Ti2ZrMoSe3S5 [Cm] | PET-OMat-S (machine-learned potential) (remark: doubtful: it includes the strain energy of another functional's geometry) | mixing energy relative to Ti2ZrMoSe8 and Ti2ZrMoS8 in the C2/m structure -2.089 meV per atom